Computed values

compound & symmetry & system & method & remark & E_vac − E_CBM [eV] \\
\hline
YHOSe(010) surface & P21/m, #11 & 13.8 Å thick film & HSE06 & - & 1.97 \\
CaO4Cl2 & - & neutral vacant Cl site in a sheet, 28 atoms per supercell & HSE06 & doubtful & 2.37 \\
V3PO7(11-20) surface & R3m, #160 & 4.0 Å thick film & r2SCAN & - & 3.53 \\
TlPO3(001) surface & P21/c, #14 & 18.1 Å thick film & HSE12s & - & 2.32 \\
BaAu2SiSe4(001) surface & I222, #23 & 4.1 Å thick film & r²SCAN+rVV10 & - & 3.26 \\
Na3Ba3As2Bi & - & slab model of the (10-10) surface, thickness: approx. 7 Å, indexing: ordered cell, substitution: Ca for outermost Ba & PBEsol & - & 2.82 \\
ordered Mg0.4Cd0.6S0.6Te0.4(11-20) surface & R3m, #160 & 8.5 Å thick film & PBEsol & - & 3.95 \\
ordered Hg0.5Zn0.5Se0.25Te0.75(11-20) surface & P3m1, #156 & 4.4 Å thick film & r²SCAN+D3(BJ) & - & 3.44 \\
gamma-TeO2(100) surface & - & 4.3 Å thick film & HSE06 & - & 2.01 \\
SrPtO3(11-20) surface & R-3, #148 & 8.3 Å thick film & r²SCAN+D3(BJ) & - & 3.64 \\
CsAuSe2S & C2/c & (001) surface, 7.0 Å film & HSE06 & - & 2.79 \\
Hf2ZrSe6 & - & 2D sheet & HSE06 & - & 4.78 \\